rhombohedral SbCoF₆ in R-3, rhombohedral by PET-OMat-S (machine-learned potential) -> minimum optical phonon frequency ω_min at the Γ point (imaginary modes negative) 65.04 cm-1
orthorhombic Pd₅Ag₃ in Cmmm, orthorhombic, +0.8% uniaxial strain along [010] by PET-OMAD-S (machine-learned potential) -> minimum optical phonon frequency ω_min at the Γ point (imaginary modes negative) 92.20 cm-1
monoclinic ZrTa₂TiSi₂ in Cm, monoclinic by r2SCAN -> D(E) averaged from about 0.2 eV below to about 0.2 eV above EF 0.553 states/eV per atom, ρ × λ (directional average) 13.88 10⁻¹⁶ Ω m²
cubic Sr₆AlFeO₂ in Fm-3m, cubic by r2SCAN -> D(E) averaged from about 0.4 eV below to about 0.4 eV above EF 0.774 states/eV per atom, spin polarisation in the vicinity of the Fermi level -70.46 %, largest on-site spin moment 2.767 μB
rhombohedral SbTlF₆ in R-3, rhombohedral by SevenNet-l3i5 (machine-learned potential) -> bulk modulus B0 4 GPa
TiS3 in P21/m by r²SCAN+SOC (remark: doubtful: it includes the strain energy of another functional's geometry) -> formation energy per atom -1.2 eV atom⁻¹
Pt5Rh in P-62m by PET-OMat-S (machine-learned potential) -> average volume per atom 15 Å^3/atom
monoclinic Mg₂BN₂Cl in C2/c, monoclinic by r2SCAN (remark: without LO-TO splitting) -> maximum zone-center phonon frequency (no LO-TO splitting) 1765 cm-1